Simulation summary

| Crystal | Symmetry | Functional | Bulk modulus K [GPa] |
|---|---|---|---|
| WMoPt2Al4 | Pmmm | PET-OMAD-S (machine-learned potential) | 191 |
| Ta2VCo2Mo | C2/m | DFT-PBEsol | 249 |